Computed values

Compound; Case; Functional; Remark; Result
amorphous Si3N4, surface groups: 4.3 NH2/nm² + 4.3 NH/nm²; "H2O adsorbed on a full inhibitor layer of HCOOH (bound by HCOOH + NH2* → CHO2* + NH3; 4.3 per nm²), 1.16 nm² supercell"; r²SCAN+rVV10; "this method missed its lab check on layers' densities and losses; one patch of a glass that a learned potential made; the slab has a lower form"; ΔE_ads for the molecularly adsorbed state (negative = stable) -0.57 eV
a free-standing (001) film of 3 cation layers cut from monoclinic (P21/c) Hf0.5Zr0.5O2; Hf and Zr in alternate planes, bare; HSE06 on r²SCAN+rVV10 geometries; "not checked against measurements; it may have no barrier to the lower form; only metastable"; "surface energy γ (mean of both faces) 1.7 J m-2; E_rel (reference: bulk monoclinic P21/c) 960.9 meV per cation; size of the vacuum-level shift from one face to the other 0.28 eV"
clean amorphous InGaZnO4; "surface Zn atom (bonded to 3 O, and to N of the adsorbate; 1.5 Å below the adsorbate-free surface's top heavy atom) beside intact adsorbed ZrCp(NMe2)3, surface coverage 0.86 nm⁻²"; PBEsol ΔSCF on r²SCAN+rVV10 geometries; "its lab check passed, but had no case like this; one small patch, and a learned potential made the glass; its calibration, in a metal, may not carry over; at best metastable, as a reacted form is lower"; Zn 2p3/2 core ionization energy (relative to the vacuum level of the surface with no adsorbate, calibrated using one experimental peak) 1026.99 eV
V_O defect in amorphous Ga-Zn oxide, Ga/Zn = 5/1; N = 174 atoms, sample 7; HSE06 (relaxed in HSE06) + transition-state theory with r²SCAN prefactors; "a learned potential made the glass; not checked against measurements"; "base-10 logarithm of the defect diffusivity in cm²/s at 100 °C, Fermi energy at the conduction band edge, with trapping at charge 0 -29.9; base-10 logarithm of the defect diffusivity in cm²/s at 200 °C, Fermi energy at the conduction band edge, with trapping at charge 0 -23.8; base-10 logarithm of the defect diffusivity in cm²/s at 300 °C, Fermi energy at the conduction band edge, with trapping at charge 0 -19.8; base-10 logarithm of the defect diffusivity in cm²/s at 400 °C, Fermi energy at the conduction band edge, with trapping at charge 0 -17.0"